* GeSi3O8 [Cmmm], +3% biaxial strain in the (010) plane, other dimensions held: HSE06@PBE theoretical band gap E$_g$ 4.7 eV